Computed values

HgS (P63/mmc) by DFT-PBE => formation energy 0.1 eV/atom [lab value: HgS (P3121): formation enthalpy -58.2 kJ/mol, or -0.302 eV/atom (298 K, red form)]
FeTe (Cmme) by r²SCAN+rVV10 => elastic shear modulus 18 GPa, Young's modulus E 42 GPa
Mn2FeGe2 (Pnma) by DFT-r2SCAN => maximum magnetic moment on an individual atom 3.40 μ_B, magnetic polarization J 1.41 T, magnitude of the spin polarisation of the Fermi-level density of states 38 %, ferromagnetic stabilization energy relative to the lowest competing magnetic order 33 meV per magnetic atom
Na2NiCoO4 (P2/m) by r²SCAN+U => magnitude of the spin polarisation of the Fermi-level density of states 100 %